Simulation summary

Formula; Space group; Theory; Remark; Result; expt.
rhombohedral Ta3Mo4; R-3m; EAM (force field); -; "elastic constant C44 89.96 GPa; Poisson's ratio (Hill average) 0.318; longitudinal speed of sound in a polycrystal 5.167 km/s; transverse speed of sound in a polycrystal 2.671 km/s; elastic Debye temperature 349.3 K"; -
rhombohedral Zr2Ni3Ir; R-3m; PBEsol; doubtful: the cell and its end members may not have kept one structure; energy of mixing from ZrNi2 and ZrIr2 in the Fd-3m structure -75.26 meV/atom; -
tetragonal Pt12GaSn3; P4/mmm; r²SCAN+SOC; -; density of states within about 0.4 eV of the Fermi level 0.368 states/eV per atom; -
orthorhombic ordered Al0.5In0.5N; Cmmm; HSE06; -; calculated band gap 2.64 eV; Al0.5In0.5N (alloy, wurtzite, P63mc): optical gap = 2.56 eV (film, sputtered on sapphire, degenerate n-type 10^20-10^21 cm-3, Burstein-Moss shifted)